First-principles data

We ran RPBE on rescaled r2SCAN geometries on a freestanding 0.47-nm-thick (011̄1)-oriented thin film of tantalum heminitride (Ta₂N) [P3̄m1] (6 atomic planes, both surfaces ending in Ta 0.18 Å above the adjacent N plane as cut) (remark: this method missed its lab check on elements' work functions) and found that its WF is 3.57 eV. We ran rev-vdW-DF2 on Al(CH₃) on Ir(100) (1.19 nm² surface supercell) and found that its surface work function at 9.2 adsorbates/nm² is 4.96 eV, its mean Bader partial charge summed over each adsorbate, at 9.2 adsorbates per square nanometer is 1.37 e, its surface work function at 10.1 adsorbates/nm² is 4.90 eV and its mean Bader partial charge summed over each adsorbate, at 10.1 adsorbates per square nanometer is 1.37 e.